Calculated properties

* Cl4 Cs2 F2 Re1 in C2/m: r2SCAN+rVV10 shifted to the HSE06 gap index of refraction at 589 nm along a principal axis tilted 50° from a 1.68, n (λ = 589 nm, E at 40° to c) 1.84, n(589 nm) at 9° from the b axis 1.84
* Ba1 Cl1 Mo1 O4 in C2/m: r2SCAN+rVV10 shifted to the HSE06 gap refractive index at 589 nm for light polarized along b 1.82, index of refraction at 589 nm along a principal axis tilted 13° from a 1.84, n (λ = 589 nm, E at 10° to c) 2.01